Computed values

1. La$_2$Pd$_8$Sb (space group Amm2): r²SCAN colour CIELAB (L*) 80, colour CIELAB (a*) 0.00, colour CIELAB (b*) 3, colour CIELAB (C*) 3
2. LaYRh$_2$Ge$_4$ (space group Immm): r²SCAN colour CIELAB (L*) 73, colour CIELAB (a*) -2, colour CIELAB (b*) -1, colour CIELAB (C*) 2
3. La$_2$Ru$_3$ (space group Fdd2): r²SCAN colour CIELAB (L*) 81, colour CIELAB (a*) 0.00, colour CIELAB (b*) 1, colour CIELAB (C*) 1
4. YSc4Ru5 (space group P4/mmm): r²SCAN colour CIELAB (L*) 70, colour CIELAB (a*) -7, colour CIELAB (b*) 3, colour CIELAB (C*) 7
5. Pd3Au3Al2 (space group P-62m): r²SCAN colour CIELAB (L*) 75, colour CIELAB (a*) 8, colour CIELAB (b*) 4, colour CIELAB (C*) 9
6. Sc6Rh5Si (space group Cmmm): r²SCAN colour CIELAB (L*) 69, colour CIELAB (a*) 10, colour CIELAB (b*) 12, colour CIELAB (C*) 15
7. ScV$_2$Al$_4$ (space group I4/mmm): r²SCAN colour CIELAB (L*) 79, colour CIELAB (a*) -5, colour CIELAB (b*) 6, colour CIELAB (C*) 8
8. MgTa$_4$Ru$_5$ (space group P4/mmm): r²SCAN colour CIELAB (L*) 77, colour CIELAB (a*) -3, colour CIELAB (b*) -2, colour CIELAB (C*) 4
9. Zr$_6$CuSn$_2$ (space group P-62m): r²SCAN colour CIELAB (L*) 77, colour CIELAB (a*) -2, colour CIELAB (b*) 10, colour CIELAB (C*) 10
10. Mo$_2$RuB$_2$ (space group Pnnm): r²SCAN colour CIELAB (L*) 82, colour CIELAB (a*) 2, colour CIELAB (b*) 4, colour CIELAB (C*) 5
11. ordered Sr$_{2.5}$Ca$_{0.5}$Ag (space group Immm): r²SCAN colour CIELAB (L*) 84, colour CIELAB (a*) 0.00, colour CIELAB (b*) 4, colour CIELAB (C*) 4
12. Ba$_6$Sn$_2$NF (space group Fm-3m): r2SCAN+rVV10 colour CIELAB (L*) 69, colour CIELAB (a*) 0.00, colour CIELAB (b*) 5, colour CIELAB (C*) 5
13. CaPd$_2$InGa (space group P4/nmm): r²SCAN colour CIELAB (L*) 87, colour CIELAB (a*) -3, colour CIELAB (b*) 14, colour CIELAB (C*) 14
14. Ru3Rh (space group Pmmn): r²SCAN colour CIELAB (L*) 88, colour CIELAB (a*) -2, colour CIELAB (b*) 0.00, colour CIELAB (C*) 2
15. La2PdCu (space group P21/m): r²SCAN colour CIELAB (L*) 76, colour CIELAB (a*) 0.00, colour CIELAB (b*) 12, colour CIELAB (C*) 12
16. Pd$_6$BP (space group P-31c): r²SCAN colour CIELAB (L*) 75, colour CIELAB (a*) 5, colour CIELAB (b*) 2, colour CIELAB (C*) 6
17. Sc$_6$Rh$_5$Ag (space group Immm): r²SCAN colour CIELAB (L*) 72, colour CIELAB (a*) 8, colour CIELAB (b*) 18, colour CIELAB (C*) 19
18. Ca2Ir2Sn (space group C2/c): r²SCAN colour CIELAB (L*) 73, colour CIELAB (a*) -3, colour CIELAB (b*) -1, colour CIELAB (C*) 3
19. Sc$_2$Ru$_2$Ga (space group P4/mbm): r²SCAN colour CIELAB (L*) 79, colour CIELAB (a*) 1, colour CIELAB (b*) 2, colour CIELAB (C*) 2
20. Y3Ir2Al9 (space group Immm): r²SCAN colour CIELAB (L*) 79, colour CIELAB (a*) 1, colour CIELAB (b*) 4, colour CIELAB (C*) 4
21. VMoNi$_6$ (space group Pmm2): r²SCAN colour CIELAB (L*) 86, colour CIELAB (a*) -1, colour CIELAB (b*) -2, colour CIELAB (C*) 3
22. Hf$_2$AuZn$_{16}$ (space group R3m): r²SCAN colour CIELAB (L*) 79, colour CIELAB (a*) 1, colour CIELAB (b*) -1, colour CIELAB (C*) 1
23. Ru$_2$TaIn (space group P4/mmm): r²SCAN colour CIELAB (L*) 79, colour CIELAB (a*) -3, colour CIELAB (b*) -1, colour CIELAB (C*) 3
24. Au$_2$CuIn (space group I-4m2): r²SCAN colour CIELAB (L*) 87, colour CIELAB (a*) 2, colour CIELAB (b*) 4, colour CIELAB (C*) 5
25. Pd$_8$Zn (space group I4/mmm): r²SCAN colour CIELAB (L*) 86, colour CIELAB (a*) 0.00, colour CIELAB (b*) 4, colour CIELAB (C*) 4
26. MgRuIrSi (space group F-43m): r²SCAN colour CIELAB (L*) 67, colour CIELAB (a*) -5, colour CIELAB (b*) -7, colour CIELAB (C*) 9
27. Sc$_3$Co$_2$Si$_4$ (space group C2/m): r²SCAN colour CIELAB (L*) 75, colour CIELAB (a*) -2, colour CIELAB (b*) 5, colour CIELAB (C*) 5
28. La$_3$Pd$_2$ZnIn$_3$ (space group P-62m): r²SCAN colour CIELAB (L*) 80, colour CIELAB (a*) -1, colour CIELAB (b*) 6, colour CIELAB (C*) 6
29. Cu8Au3 (space group C2/m): r²SCAN colour CIELAB (L*) 84, colour CIELAB (a*) 0.00, colour CIELAB (b*) 9, colour CIELAB (C*) 9
30. MnPd$_2$Ag (space group P4/mmm): r²SCAN colour CIELAB (L*) 83, colour CIELAB (a*) 0.00, colour CIELAB (b*) -1, colour CIELAB (C*) 1
31. CuTe (space group C2/m): r²SCAN colour CIELAB (L*) 70, colour CIELAB (a*) -1, colour CIELAB (b*) 6, colour CIELAB (C*) 6
32. HfZrAs (space group Pnma): r²SCAN colour CIELAB (L*) 75, colour CIELAB (a*) 1, colour CIELAB (b*) 3, colour CIELAB (C*) 3